{"compound": "NaInTe2", "space_group": "I4/mcm", "method": "HSE06, of the electrons alone, at long wavelengths", "birefringence": 0.442, "refr. index": 2.769}
{"compound": "Ti3O5", "space_group": "C2/m", "system": "(110) surface", "method": "r2SCAN", "workfunction [eV]": 3.88}
{"compound": "(010) ordered MgGe0.5Si0.5N2 surface", "space_group": "Pc", "method": "r2SCAN", "E_vac − E_VBM [eV]": 4.83}
{"compound": "TiMnZnGa", "space_group": "Pmmm", "method": "r2SCAN", "formation energy per atom [eV/atom]": -0.32}
{"compound": "kilchoanite (Ca3Si2O7)", "method": "evGW0 from r²SCAN", "smallest direct gap from eigenvalue self-consistent GW0 [eV]": 8.18}
{"compound": "GdNiO2 (gadolinium nickel oxide)", "space_group": "C2/m", "system": "(100) face", "method": "r²SCAN+U", "surface energy γ [J/m2]": 0.71}
{"compound": "Pb2SnO4", "space_group": "P42/mbc", "method": "strained cells' stresses (r²SCAN)", "P-wave modulus (AMSET input) [GPa]": 78}
{"compound": "Ba2AmTiO6 (barium americium titanium oxide)", "space_group": "P4/mmm", "method": "r2SCAN", "maximum atomic magnetic moment μ_max [μB]": 4.43, "μ0M [T]": 0.00}
{"compound": "Ca4Co3C5 (calcium cobalt carbide)", "space_group": "P-1", "method": "r2SCAN", "mass density [g/cm³]": 3.48, "signed distance to the hull of all other phases (positive above) [meV atom⁻¹]": 60, "cohesive energy of the solid [eV/atom]": 5.18}
{"compound": "α-Bi2O5Se", "system": "gap: HSE06, wavelength: 589, thickness: 500", "method": "r²SCAN with spin-orbit coupling, by independent particles and with the shift to HSE06's gap", "spread in the absorption edge across light polarizations with SOC [eV]": 0.13, "linear absorption coefficient at a wavelength of 589 nm including spin-orbit effects [per μm]": 0, "maximum theoretical photovoltaic efficiency of a 500 nm thick absorber layer including spin-orbit coupling [%]": 0.2, "independent-particle electronic dielectric constant ε∞ with SOC": 4.82, "Vd (with SOC)": 18.7}
{"compound": "Pr3Pt3Sb4 (praseodymium platinum antimonide)", "space_group": "I-43d", "method": "r2SCAN", "formation energy per atom [eV/atom]": -1.14}
{"compound": "Ti2Mo2C3 (titanium molybdenum carbide)", "space_group": "C2/m", "method": "isotropic Eliashberg theory in PBEsol", "isotropic Eliashberg Tc [K]": 0.0}
{"compound": "Y2Mo4O15", "space_group": "P-1", "system": "no spin", "method": "r²SCAN+U", "formation energy per atom [eV/atom]": -2.49}
{"compound": "ordered Mg0.25Zn0.75S", "space_group": "P-43m", "method": "Boltzmann equation in r²SCAN+rVV10", "coherence fraction κC/(κP + κC) at 300 K from r2SCAN BTE calculations [%]": 1.13, "lattice thermal conductivity anisotropy ratio κ_max/κ_min at 300 K (BTE, r2SCAN)": 1.00, "lowest principal lattice thermal conductivity at 300 K from the phonon Boltzmann equation with r2SCAN force constants [W/mK]": 20.88, "mean phonon Γ/ω at 300 K (r2SCAN BTE) [%]": 1.41, "κl,avg (300 K, phonon BTE, r2SCAN) [W/mK]": 20.88}
{"compound": "TiWC2 (titanium tungsten carbide)", "space_group": "R-3m", "method": "r2SCAN", "net magnetic moment μ [μB per atom]": 0.00}
{"compound": "β-MoGe2", "space_group": "I4/mmm", "method": "r2SCAN", "ρ(300 K) for 8 nm × 8 nm wire (r2SCAN, SOC-corrected where applicable) [μΩ·cm]": 38.8, "Drude relaxation time at 300 K (r2SCAN, with any spin-orbit correction) [fs]": 38.6, "resistivity due to phonon scattering at 77 K, calculated with Ziman's formula [μΩ·cm]": 2.87, "r²SCAN intraband plasma frequency with spin-orbit coupling correction, if any [eV]": 2.16, "phonon-limited TCR at 300 K (r2SCAN, including any SOC correction) [% per K]": 0.384, "ratio of worst-direction to best-direction resistivity in r2SCAN, after any SOC correction": 1.66}
{"compound": "W3Mn20C6", "space_group": "R-3m", "method": "r2SCAN", "ratio of the second-largest to the largest principal plasma energy": 1, "solar absorptance of a flat surface [%]": 41, "luminous transmittance in daylight (200 nm film) [%]": 0.00, "−Re(ε)/Im(ε) at a wavelength of 555 nm": 0.00, "optical reflectivity at a wavelength of 555 nm [%]": 57, "reflectance contrast between polarisations at 555 nm [points]": 1}
{"compound": "BiAlTeO6", "space_group": "P312", "system": "temperature: 300", "method": "Boltzmann equation in the hybrid HSE06", "direction-averaged lattice thermal conductivity κ_lat at 300 K from the HSE06 phonon BTE [W/mK]": 6.02, "κL along the lowest-κ direction at 300 K (HSE06, BTE) [W/mK]": 4.84, "HSE06 Boltzmann-transport lattice thermal conductivity anisotropy (highest/lowest direction) at 300 K": 1.37, "average phonon linewidth as a percentage of frequency at 300 K from a BTE calculation at the HSE06 level [%]": 1.31, "proportion of lattice thermal conductivity due to interband phonon tunnelling at 300 K (Boltzmann transport, HSE06) [%]": 3.58}
{"compound": "CaMg3O4 (calcium magnesium oxide)", "space_group": "Pm-3m", "method": "r2SCAN", "mass density [g/cm³]": 3.45, "signed distance to the hull of all other phases (positive above) [meV atom⁻¹]": 154, "cohesive energy of the solid [eV/atom]": 5.20}
{"compound": "MgNi2Sb (magnesium nickel antimonide)", "space_group": "Fm-3m", "method": "r²SCAN+rVV10", "unscreened plasma frequency along a [eV]": 5.84, "b-axis plasma frequency [eV]": 5.84, "plasma frequency for light polarized along c [eV]": 5.84, "free-carrier plasma frequency along the direction where it is highest [eV]": 5.84}
{"compound": "Lu2WO6 (lutetium tungsten oxide)", "space_group": "P212121", "system": "(112) face", "method": "r2SCAN", "surface energy γ [J/m2]": 1.09}
{"compound": "Ag2GaAlSe4", "space_group": "I-4", "method": "strained cells' levels (r²SCAN, without spin-orbit coupling)", "CBM deformation potential E_def [eV]": 5.2}
{"compound": "HfCoSi (hafnium cobalt silicide)", "space_group": "Pnma", "method": "r²SCAN+DMFT at 600 K with a fixed double counting, paramagnetic, with an assumed rate for phonons", "remark": "with mostly assumed scattering", "dc resistivity ρ at T = 600 K (DMFT) [μΩ·cm]": 107, "S (DMFT, 600 K) [μV K⁻¹]": 8.5}
{"compound": "HgBeSe2", "space_group": "I-42d", "method": "r2SCAN", "net magnetic moment μ [μB per atom]": 0.00}
{"compound": "Rb2CN2", "space_group": "C2/m", "method": "BSE on r²SCAN", "C K-edge linear dichroism [Mb]": 18.90, "energy of the first C K-edge peak below the conduction band minimum (BSE) [eV]": 2.8}
{"compound": "ordered Cd0.75Zn0.25Te", "space_group": "I-42m", "method": "HSE06", "computed Eg [eV]": 1.71}
{"compound": "intermetallic SmCoIn5", "space_group": "P4/mmm", "method": "r2SCAN", "mass density [g/cm³]": 8.30, "signed distance to the hull of all other phases (positive above) [meV atom⁻¹]": 1, "DOS at the Fermi level [per eV per atom]": 0.31}
{"compound": "ordered Mg0.5Hg0.5GeP2", "space_group": "I-4", "system": "temperature: 300", "method": "Boltzmann equation in the hybrid HSE06", "direction-averaged lattice thermal conductivity κ_lat at 300 K from the HSE06 phonon BTE [W/mK]": 7.10, "κL along the lowest-κ direction at 300 K (HSE06, BTE) [W/mK]": 6.54, "HSE06 Boltzmann-transport lattice thermal conductivity anisotropy (highest/lowest direction) at 300 K": 1.13, "average phonon linewidth as a percentage of frequency at 300 K from a BTE calculation at the HSE06 level [%]": 0.84, "proportion of lattice thermal conductivity due to interband phonon tunnelling at 300 K (Boltzmann transport, HSE06) [%]": 1.04}
{"compound": "Mo3NiB3 (molybdenum nickel boride)", "space_group": "Cmcm", "method": "anisotropic Eliashberg theory in r²SCAN", "Tc (anisotropic Eliashberg, r2SCAN) [K]": 0.2}
{"compound": "intermetallic Na2Sn", "space_group": "Cmcm", "method": "r2SCAN", "bulk modulus [GPa]": 23}
{"compound": "SrAgGe2", "space_group": "Cmcm", "system": "(131) surface", "method": "r2SCAN", "workfunction [eV]": 3.57}
{"compound": "InSnTe2 (indium tin telluride)", "space_group": "R-3m", "method": "r2SCAN", "α²F-weighted log-average phonon energy from r2SCAN [meV]": 7.5, "clean-limit London penetration depth (r2SCAN) [nm]": 60, "clean-limit coherence length (r2SCAN) [nm]": 100, "r2SCAN superconducting gap anisotropy on the Fermi surface [%]": 15, "λep⟨(ħω)²⟩ with the r²SCAN functional [meV²]": 71}